DFT results

formula; space group; theory; result
In8Ga5Sn; I-4; DFT (r2SCAN); heat of formation 0.1 eV atom⁻¹
Fr₂Ga₂As₂O₇; Imm2, No. 44; DFT (r2SCAN); "⟨q_Bader⟩(Fr) 0.89 e; ⟨q_Bader⟩(Ga) 1.95 e; ⟨q_Bader⟩(As) 1.73 e; ⟨q_Bader⟩(O) -1.31 e"